Calculations on a neutral Bi-on-As antisite (BiAs) in mercury bismuth arsenide (HgBiAs) in P3m1 (periodic cell with 27 atoms) with MVS yield a D(E) averaged from about 0.4 eV below to about 0.4 eV above E_F of 0.237 states/eV per atom.
With SCAN+rVV10, we obtain for the neutral O vacancy (VO) (site 3 of 3) in barium scandium oxide (Ba₃Sc₂O₇) in I4/mmm (periodic cell with 24 atoms) a D(E) averaged from about 0.4 eV below to about 0.4 eV above E_F of 0.707 states/eV per atom.
Calculations on a neutral O vacancy (site 1 of 2) in CaTi4O8 in R-3m (26-atom cell) with r2SCAN meta-GGA yield a D(E) averaged from about 0.4 eV below to about 0.4 eV above E_F of 0.582 states/eV per atom.
With DFT (PBEsol), we obtain for I substituting for Te in Sc6CrTe2 in P-62m (1 in 6) a D(E) averaged from about 0.4 eV below to about 0.4 eV above E_F of 0.817 states/eV per atom.
Calculations on intermetallic Ba₂Sr₂Pd in P4/mmm with DFT-LDA yield a D(E) averaged from about 0.4 eV below to about 0.4 eV above E_F of 0.685 states/eV per atom.
Calculations on the neutral Al vacancy (VAl) (next to 8 Ag and 4 Al) in intermetallic Ag₅Al₃ in Cm (periodic cell with 32 atoms) with HSE06 hybrid DFT yield a D(E) averaged from about 0.4 eV below to about 0.4 eV above E_F of 0.236 states/eV per atom.
With HSE06 hybrid DFT, we obtain for the neutral La vacancy (VLa) in lanthanum nickel aluminum phosphide (La₂Ni₄AlP₃) in P4̄m2 (periodic cell with 30 atoms) a D(E) averaged from about 0.4 eV below to about 0.4 eV above E_F of 0.403 states/eV per atom.
Calculations on a Pb dopant on a Cr site (PbCr) in chromium nitride (CrN) in I4/mmm (1 in every 16 substituted) with HSE06 hybrid DFT yield a D(E) averaged from about 0.4 eV below to about 0.4 eV above E_F of 0.108 states/eV per atom, a spin polarisation of the electronic states near the Fermi level of -20.22 %, a cell spin magnetic moment of 2.886 μB and a largest local magnetic moment (spin contribution) of 2.616 μB.
With SG4, we obtain for the neutral Pd vacancy (VPd) (site 2 of 3) in intermetallic Pd₅In₆ in C2/m (periodic cell with 33 atoms) a D(E) averaged from about 0.4 eV below to about 0.4 eV above E_F of 0.357 states/eV per atom.
With optB88-vdW, we obtain for substitutional Zn (ZnFe) in fcc Fe in Fm3̄m (1 in every 27 substituted) a D(E) averaged from about 0.4 eV below to about 0.4 eV above E_F of 1.351 states/eV per atom, a spin polarisation of the electronic states near the Fermi level of -40.31 %, a cell spin magnetic moment of 66.32 μB and a largest local magnetic moment (spin contribution) of 2.575 μB.
Calculations on SrAuSi in P63/mmc with DFT (PBEsol) (remark: doubtful) yield a D(E) averaged from about 0.4 eV below to about 0.4 eV above E_F of 0.595 states/eV per atom.
With optPBE-vdW, we obtain for a Ta dopant on a Sc site (TaSc) (site 1 of 2) in scandium tin selenide (Sc₆SnSe₅) in C2/m (1 in every 24 substituted) a D(E) averaged from about 0.4 eV below to about 0.4 eV above E_F of 0.562 states/eV per atom.
With MS-PBEl, we obtain for a Cd dopant on a Cu site (CdCu) in infinite-layer CaCuO₂ (12.5% Cd doping) a D(E) averaged from about 0.4 eV below to about 0.4 eV above E_F of 0.153 states/eV per atom.
Calculations on ordered Sn₀.₁Si₀.₄Ge₀.₅ in R3m with HISS yield a D(E) averaged from about 0.4 eV below to about 0.4 eV above E_F of 0.015 states/eV per atom.
With HSE06 hybrid DFT, we obtain for intermetallic Sc₈Ni₆InSn in P2/m a D(E) averaged from about 0.4 eV below to about 0.4 eV above E_F of 0.482 states/eV per atom and a highest Gamma-point phonon wavenumber of the calculated cell of 262.2 1/cm.
Calculations on PtSeS in P3m1 with DFT-LDA yield a D(E) averaged from about 0.4 eV below to about 0.4 eV above E_F of 0.185 states/eV per atom.